DFT results

Task: estimate the r2SCAN result for BaMg2AuGa [I4mm].
Answer: elastic constant (C11) 74.1 GPa, elastic constant (C12) 23.4 GPa, elastic constant (C13) 40.9 GPa, elastic constant (C33) 53.8 GPa, elastic constant (C44) 19.8 GPa and elastic constant (C66) 9.3 GPa

Task: estimate the r2SCAN result for La8RuRh3 [C222].
Answer: elastic constant (C11) 51.7 GPa, elastic constant (C12) 18.3 GPa, elastic constant (C13) 26.5 GPa, elastic constant (C22) 42.2 GPa, elastic constant (C23) 21.2 GPa and elastic constant (C33) 62.1 GPa

Q: What does r2SCAN give for SrAuCd [Pnma]?
A: The elastic constant (C11) is 72.7 GPa, the elastic constant (C12) is 40.5 GPa, the elastic constant (C13) is 32.6 GPa, the elastic constant (C22) is 70.4 GPa, the elastic constant (C23) is 49.2 GPa and the elastic constant (C33) is 75.5 GPa.

Q: What does r2SCAN give for Co2Rh5Pt5 [C2/m]?
A: The elastic constant (C46) is 1.3 GPa.

Task: estimate the r2SCAN+U result for CoCr(PO4)2 [P2_1/m].
Answer: elastic constant (C44) 67.3 GPa, elastic constant (C55) 60.0 GPa, elastic constant (C66) 58.7 GPa, elastic constant (C15) 0.7 GPa, elastic constant (C25) 7.9 GPa and elastic constant (C35) 0.4 GPa

Task: estimate the r2SCAN result for Ca2Zn4Ga3Sn [P-4m2].
Answer: elastic constant (C11) 104 GPa, elastic constant (C12) 28.9 GPa, elastic constant (C13) 48.0 GPa, elastic constant (C33) 108 GPa, elastic constant (C44) 28.1 GPa and elastic constant (C66) 33.5 GPa

Task: estimate the r2SCAN result for Ti4MoC5 [R-3m].
Answer: elastic constant (C11) 561 GPa, elastic constant (C12) 133 GPa, elastic constant (C13) 152 GPa, elastic constant (C33) 542 GPa, elastic constant (C44) 207 GPa and elastic constant (C14) 15.7 GPa

Q: What does r2SCAN+rVV10 give for Cu2In2Te3S [C2]?
A: The elastic constant (C11) is 86.1 GPa, the elastic constant (C12) is 47.4 GPa, the elastic constant (C13) is 36.7 GPa, the elastic constant (C22) is 75.1 GPa, the elastic constant (C23) is 48.1 GPa and the elastic constant (C33) is 87.6 GPa.

Task: estimate the r2SCAN+rVV10 result for Ba2LaInSe4 [P2/m].
Answer: elastic constant (C44) 30.7 GPa, elastic constant (C55) 29.7 GPa, elastic constant (C66) 22.0 GPa, elastic constant (C15) -15.0 GPa, elastic constant (C25) 11.4 GPa and elastic constant (C35) -1.0 GPa

Q: What does r2SCAN give for Zr3Au2Al [Fd-3m]?
A: The elastic constant (C11) is 175 GPa, the elastic constant (C12) is 110 GPa and the elastic constant (C44) is 57.1 GPa.

Task: estimate the r2SCAN+rVV10 result for C12H14N4 [P-1].
Answer: elastic constant (C24) -1.7 GPa, elastic constant (C25) -1.3 GPa, elastic constant (C26) 0.9 GPa, elastic constant (C34) 2.6 GPa, elastic constant (C35) 22.4 GPa and elastic constant (C36) 4.7 GPa

Q: What does r2SCAN give for BaCl2·H2O [Pnma]?
A: The elastic constant (C44) is 0.4 GPa, the elastic constant (C55) is 9.7 GPa and the elastic constant (C66) is 12.8 GPa.

Task: estimate the r2SCAN result for CaAu2ZnAl [I-4m2].
Answer: elastic constant (C11) 80.4 GPa, elastic constant (C12) 75.9 GPa, elastic constant (C13) 80.6 GPa, elastic constant (C33) 129 GPa, elastic constant (C44) 27.6 GPa and elastic constant (C66) 23.0 GPa

Task: estimate the r2SCAN+rVV10 result for SnBr4·5H2O [C2/c].
Answer: elastic constant (C11) 28.8 GPa, elastic constant (C12) 10.2 GPa, elastic constant (C13) 12.2 GPa, elastic constant (C22) 31.8 GPa, elastic constant (C23) 9.6 GPa and elastic constant (C33) 39.5 GPa

Task: estimate the r2SCAN result for SrLa3Ru [Pm-3m].
Answer: elastic constant (C11) 57.9 GPa, elastic constant (C12) 26.0 GPa and elastic constant (C44) 15.1 GPa

Task: estimate the r2SCAN+U result for La3MgTi4O12 [P1].
Answer: elastic constant (C11) 237 GPa, elastic constant (C12) 130 GPa, elastic constant (C13) 110 GPa, elastic constant (C22) 290 GPa, elastic constant (C23) 127 GPa and elastic constant (C33) 285 GPa

Q: What does r2SCAN give for YP3O9 [P2_1/m]?
A: The elastic constant (C44) is 28.4 GPa, the elastic constant (C55) is 16.2 GPa, the elastic constant (C66) is 13.5 GPa, the elastic constant (C15) is 12.6 GPa, the elastic constant (C25) is -0.4 GPa and the elastic constant (C35) is 3.7 GPa.

Task: estimate the r2SCAN+rVV10 result for CrPSeS3 [C2/m].
Answer: elastic constant (C46) 0.8 GPa

Task: estimate the r2SCAN result for Au3SnP7 [P2_1/m].
Answer: elastic constant (C46) -13.3 GPa

Q: What does r2SCAN+rVV10 give for Tl2Se3 [C2/c]?
A: The elastic constant (C44) is 7.5 GPa, the elastic constant (C55) is 16.2 GPa, the elastic constant (C66) is 2.7 GPa, the elastic constant (C15) is 2.6 GPa, the elastic constant (C25) is 1.5 GPa and the elastic constant (C35) is 7.2 GPa.

Q: What does r2SCAN give for Y2MnS4 [Cmc21]?
A: The elastic constant (C44) is 39.9 GPa, the elastic constant (C55) is 23.5 GPa and the elastic constant (C66) is 37.8 GPa.

Q: What does r2SCAN+U give for CsFeF4 [Pmma]?
A: The elastic constant (C11) is 114 GPa, the elastic constant (C12) is 20.6 GPa, the elastic constant (C13) is 17.7 GPa, the elastic constant (C22) is 150 GPa, the elastic constant (C23) is 27.0 GPa and the elastic constant (C33) is 68.2 GPa.

Q: What does r2SCAN give for Pt5GaSi [P4/mmm]?
A: The elastic constant (C11) is 320 GPa, the elastic constant (C12) is 219 GPa, the elastic constant (C13) is 173 GPa, the elastic constant (C33) is 327 GPa, the elastic constant (C44) is 86.0 GPa and the elastic constant (C66) is 125 GPa.

Task: estimate the r2SCAN result for BaSO4 [P21/c].
Answer: elastic constant (C11) 129 GPa, elastic constant (C12) 33.0 GPa, elastic constant (C13) 30.8 GPa, elastic constant (C22) 104 GPa, elastic constant (C23) 36.3 GPa and elastic constant (C33) 96.2 GPa